LAK on r2SCAN geometries run on InGaZnO₄ in a low-density amorphous state at 4.75 g/cm³, O atom (bonded to 1 In and 2 Ga; 3.07 Å from the defect) at interstitial H (charge +1; as a hydroxyl; nearest metals Ga at 2.4 Å, In at 2.7 Å, Ga at 3.3 Å, Zn at 3.5 Å and Ga at 3.7 Å) (remark: such values missed their lab check; a learned potential made the glass) finished: ¹⁷O NMR quadrupolar coupling parameter C_Q = 4.61 MHz
r2SCAN+rVV10 run on unsupported ultrathin film of alpha-phase Al₂O₃ (corundum, R3̄c) consisting of 4 cation layers parallel to (0001), indexed on a 4.8 × 4.8 × 13.0 Å cell, bare (remark: not checked against measurements; the k-mesh can miss a band edge) finished: E_vac − E_VBM averaged over both surfaces = 6.69 eV, electron affinity E_vac − EC (avg. of both sides) = 1.32 eV, computed band gap (counting any surface states) = 5.36 eV
DFT-LDA run on scandium- and molybdenum-doped TiO₂ anatase (2 Sc and 1 Mo in place of titanium in 8 formula units), lowest arrangement found, stress-free, space group Cm, the ideal anatase cell's axes a ≤ b (remark: not checked against measurements) finished: a-axis length = 3.781 angstrom, lattice parameter b = 3.789 angstrom, unit-cell dimension c = 9.730 angstrom, V/Z = 34.85 Å^3, largest deviation of α, β or γ from 90° = 0.2 °
harmonic transition-state theory on r2SCAN+rVV10//rev-vdW-DF2 run on Rh(111) surface reaction step RhCl(CO)₂(s) + AlH₃(s) → AlH₃Cl(s) + Rh(CO)₂(s), with (s) denoting an adsorbed surface species (remark: the same calculation in rev-vdW-DF2 missed its lab check on barriers; the slab's lower magnetic state isn't used) finished: log10 of the forward rate constant in s⁻¹ at 200 °C, per site at unit coverages = 6.5, log10 of the forward rate constant in s⁻¹ at 300 °C, per site at unit coverages = 7.4, log10 of the forward rate constant in s⁻¹ at 400 °C, per site at unit coverages = 8.1, log10 of the backward rate constant in site⁻¹ s⁻¹ at 300 °C and unit coverages = -0.8
r2SCAN+rVV10 run on P-doped amorphous SiO2 (PSG) with eight Si atoms for every P atom (simulation cell Si₃₂P₄O₇₄), reaction Si-O + NH3 → Si-NH2 + H-O of one molecule with one Si-O bond, at one 1.62 Å bond picked as typical, with the attacked Si bonded to 4 O, and the leaving O to 2 Si at an angle of 131° to the bond, with the molecule beside it, before it reacts (remark: the glass is a bond-switching model) finished: Bader charge on Si at the site of attack = 3.26 e, net Bader charge on the departing O = -1.62 e, Bader charge of the nitrogen from the molecule = -1.21 e, Bader charge on the transferred H atom = 0.38 e
binary-encounter-Bethe (BEB) theory on Hartree-Fock orbitals with an ωB97M-V threshold run on gaseous InI2, name: indium diiodide (remark: not checked against measurements) finished: electron-impact total ionization cross section (TICS) at 70 eV = 14.2 Å², electron-impact total ionization cross section (TICS) at 100 eV = 13.1 Å², electron-impact total ionization cross section (TICS) at 200 eV = 9.77 Å², electron-impact total ionization cross section (TICS) at 500 eV = 5.56 Å², electron-impact total ionization cross section (TICS) at 1000 eV = 3.35 Å²
HSE06-D3//r2SCAN+rVV10 run on Sn(NMe2)4 adsorbed on Ge(100)-(2×1), with one Cl on each dimer atom, coverage 0.78 per nm², intact (remark: not checked against measurements; the gap nearly closes, so it's sensitive to the cell and method; at best metastable, as a reacted form is lower in r2SCAN+rVV10) finished: adsorption energy E_ads (negative = exothermic) = -0.62 eV
HSE06 hybrid DFT run on diamond cubic Si (Fd-3m), Re on Si's site, charge +1, spin 1, about Td symmetry, nucleus: Si with 3 Si at 2.37 Å and 1 Re at 2.41 Å, 2.41 Å from the atom with the most spin, mean of 4 alike (remark: a mean over unlike nuclei or directions; the isotropic part lacks core polarization) finished: weakest principal silicon-29 hyperfine coupling = 28.2 MHz, median-magnitude eigenvalue of A(²⁹Si) = 28.2 MHz, ²⁹Si principal hyperfine coupling constant of largest magnitude = 33.0 MHz
RPBE ΔSCF on r2SCAN+rVV10 geometries run on bare TiSi₂ (001) substrate (C54 phase), Cl atom (bonded to Si, and to Ti of the surface; one of 2 alike) of intact adsorbed SiHCl3, coverage 0.64 per nm² (remark: its lab check passed, but had no case like this; the thin slab distorts; the surface is metastable, as it has a lower form; at best metastable, as a reacted form is lower) finished: EB(Cl 2p3/2) (EF = 0, calibrated to one experimental line) = 200.95 eV
DD-r2SCAN run on MgO (Fm-3m), P on O's site, net spin 0 μB at charge +3 and 1 μB at charge +2 (remark: it has rearranged away from the named sites; a lower electronic state was found; one charge is never the lowest (negative U); such values missed their lab check) finished: Franck–Condon shift dFC in charge state +3, from the geometry of charge state +2 = 3.37 eV, Franck–Condon shift dFC in charge state +2, from the geometry of charge state +3 = 3.08 eV
r2SCAN ΔSCF run on amorphous mixed oxide of indium, gallium and zinc in the atomic proportions 1:3:6, Zn atom (with a share of the trapped electrons; neighbours O at 2.00, 2.07 and 2.21 Å; nearest metal Zn at 2.58 Å; 1.59 Å from the defect) at an O vacancy (charge 0; the missing O was bonded to 1 Ga and 3 Zn; nearest metals Zn at 1.4 Å, Zn at 1.6 Å, Zn at 2.0 Å, Ga at 2.5 Å and Zn at 2.9 Å) (remark: not checked against measurements; a learned potential made the glass) finished: Zn 2p chemical shift in binding energy, referenced to the average of all Zn sites in the defect-free film = 0.08 eV
transition-state theory on optB88-vdW//r2SCAN+rVV10 run on amorphous Si3N4 with 4.3 NH2 and 4.3 NH per nm², reaction C2H2N3* + H2 → triazole + H* at a full inhibitor layer of 1,2,4-triazole (bound by triazole + NH2* → C2H2N3* + NH3; 3.4 per nm²), 1.16 nm² cell, gas at 10 Pa (remark: r2SCAN+rVV10 missed its lab check on layers' densities and losses; its edge-sharing tetrahedra may be unusually reactive; one patch of a glass that a learned potential made; the loss may only thin the layer; the slab has a lower form) finished: log₁₀ of the net reaction rate per surface site (s⁻¹) at 150 °C, side reactions ignored = -28.5, log₁₀ of the net reaction rate per surface site (s⁻¹) at 250 °C, side reactions ignored = -22.2, log₁₀ of the net reaction rate per surface site (s⁻¹) at 350 °C, side reactions ignored = -17.9, log₁₀ of the net reaction rate per surface site (s⁻¹) at 450 °C, side reactions ignored = -14.8
PBE0-D3(BJ) run on gas-phase reaction Mo(OiPr)6 → Mo(OiPr)5 + OiPr finished: R(Mo-O_LG) in the reactant, LG = leaving group = 1.913 angstrom, total Wiberg-Mayer bond order to the leaving ligand = 0.80, compliance-based force constant of the bond that breaks = 261 N/m, q_Bader(LG), reactant (LG = leaving group) = -0.52 e, vertical bond dissociation energy, electronic energy only = 342 kJ mol⁻¹
r2SCAN with semicore states run on amorphous mixed oxide of indium, gallium and zinc in the atomic proportions 2:1:2, Ga atom (bonded to 4 O at 1.80 to 1.88 Å), defect-free, quenched sample 4 (remark: such values missed their lab check; a learned potential made the glass) finished: ⁷¹Ga quadrupole coupling constant (C_Q) = -16.6 MHz
HISS run on Si dangling bond (backed by two O and one Ge) with added H near the interface of SiO2 on Ge(001), 1.1 Å into the amorphous SiO2 from interface 2 (remark: one site in one model; a lower structure may be missing; the same calculation in HSE06 missed its lab check) finished: passivation energy relative to H₂ molecules (negative if exothermic) with the Fermi level at Ge midgap = -0.73 eV
transition-state theory on rev-vdW-DF2//r2SCAN+rVV10 run on a-SiO₂ (4.1 OH/nm²), reaction O-H* + Mo(PhEt)2 → O-Mo(PhEt)(PhEt·H)* (Mo(PhEt)2 = bis(ethylbenzene)molybdenum) at a full inhibitor layer of bis(dimethylamino)dimethylsilane (bound by SiMe2(NMe2)2 + H* → SiC4H12N* + C2H7N; 2.1 per nm²), 1.45 nm² cell, gas at 10 Pa (remark: not checked against measurements; one patch of a glass that a learned potential made; the slab has a lower form; with estimated vibrations) finished: log10(k/s⁻¹) from the adsorbed state at 250 °C = -10.2